First-principles data

Task: estimate the transition-state theory on r²SCAN+rVV10 result for the reaction Mo(CO)6 → Mo(CO)5* + CO at a full inhibitor layer of benzotriazole (bound by benzotriazole + NH2* → C6H4N3* + NH3; 3.4 per nm²), less one molecule per cell, on amorphous Si3N4 with 4.3 NH2 and 4.3 NH per nm² (1.16 nm² cell, gas at 10 Pa) (remark: not checked against measurements; its edge-sharing tetrahedra may be unusually reactive; one patch of a glass that a learned potential made; the slab has a lower form; with estimated vibrations).
Answer: common logarithm of the net per-site reaction rate in s⁻¹ at 150 °C, competition from other reactions ignored -12.5, common logarithm of the net per-site reaction rate in s⁻¹ at 250 °C, competition from other reactions ignored -10.3 and common logarithm of the net per-site reaction rate in s⁻¹ at 350 °C, competition from other reactions ignored -8.8

Task: estimate the transition-state theory on optB88-vdW//r²SCAN+rVV10 result for the reaction CF3C2H4SH → C3H4F3S* + H* (by S-H scission) on a-Al2O3 with a surface OH coverage of 7.2 per nm² (1.11 nm² cell, gas at 10 Pa) (remark: r2SCAN+rVV10 missed its lab check on sticking probabilities; a lower path may exist; one patch of a glass that a learned potential made; the product can fall back, so it assumes a further step that takes 1 s; the slab has a lower form; with estimated vibrations).
Answer: common logarithm of the net per-site reaction rate in s⁻¹ at 150 °C, competition from other reactions ignored -7.9, common logarithm of the net per-site reaction rate in s⁻¹ at 250 °C, competition from other reactions ignored -9.2, common logarithm of the net per-site reaction rate in s⁻¹ at 350 °C, competition from other reactions ignored -10.2 and common logarithm of the net per-site reaction rate in s⁻¹ at 450 °C, competition from other reactions ignored -10.8

Task: estimate the transition-state theory on optB88-vdW//r²SCAN+rVV10 result for the reaction O-H* + GeH4 → O-GeH3* + H2 on a-SiO2 with a surface OH coverage of 4.1 per nm² (1.45 nm² cell, gas at 10 Pa) (remark: r2SCAN+rVV10 missed its lab check on sticking probabilities; one patch of a glass that a learned potential made; the adsorbed and transition states count from slightly different forms of the surface; the slab has a lower form).
Answer: common logarithm of the net per-site reaction rate in s⁻¹ at 150 °C, competition from other reactions ignored -13.3, common logarithm of the net per-site reaction rate in s⁻¹ at 250 °C, competition from other reactions ignored -10.6, common logarithm of the net per-site reaction rate in s⁻¹ at 350 °C, competition from other reactions ignored -8.7 and common logarithm of the net per-site reaction rate in s⁻¹ at 450 °C, competition from other reactions ignored -7.3

Task: estimate the transition-state theory on rev-vdW-DF2//r²SCAN+rVV10 result for the reaction Hf(NMe2)4 → Hf(NMe2)3* + NMe2* (Hf(NMe2)4 = tetrakis(dimethylamido)hafnium) at a full inhibitor layer of hexafluoroacetylacetone (enol) (bound by Hhfac → C5HO2F6* + ½ H2; 2.7 per nm²), less one molecule per cell, on bare Cu(111) (1.48 nm² cell, gas at 10 Pa) (remark: not checked against measurements; the inhibitors move aside, over an unknown barrier; the product can fall back, so it assumes a further step that takes 1 s; with estimated vibrations).
Answer: common logarithm of the net per-site reaction rate in s⁻¹ at 150 °C, competition from other reactions ignored -27.9, common logarithm of the net per-site reaction rate in s⁻¹ at 250 °C, competition from other reactions ignored -26.1 and common logarithm of the net per-site reaction rate in s⁻¹ at 350 °C, competition from other reactions ignored -24.9